First-principles data

Q: What does PBEsol, with HSE06's band energies give for PbBiTeI3 (P3m1) (carriers: electrons)?
A: The percentage of n-type resistivity due to acoustic-phonon scattering, rounded to the nearest 5% is 5 % and the DOS effective mass m*_d of electrons with HSE06 band energies is 0.64 m_e.

Q: What does PBEsol, with HSE06's band energies give for LiSmS2 (No. 166) (carriers: both)?
A: The percentage of n-type resistivity due to acoustic-phonon scattering, rounded to the nearest 5% is 0.0 %, the DOS effective mass m*_d of electrons with HSE06 band energies is 1.10 m_e, the hole mobility along the highest-mobility axis (full matrix elements) is 40 cm²/(V s), the in-plane hole mobility (ab plane of a tetragonal, trigonal or hexagonal crystal) is 9 cm²/(V s), the μ_p ∥ c (uniaxial crystal) is 40 cm²/(V s) and the μ(m*_DOS/m_0)^(3/2) for holes is 45 cm²/(V s).

Task: estimate the PBEsol, with HSE06's band energies result for GaSe (No. 164) (carriers: electrons).
Answer: percentage of n-type resistivity due to acoustic-phonon scattering, rounded to the nearest 5% 10 % and DOS effective mass m*_d of electrons with HSE06 band energies 0.15 m_e

Task: estimate the PBEsol, with HSE06's band energies result for 2H-LiNbS2 (carriers: electrons).
Answer: percentage of n-type resistivity due to acoustic-phonon scattering, rounded to the nearest 5% 15 % and DOS effective mass m*_d of electrons with HSE06 band energies 1.87 m_e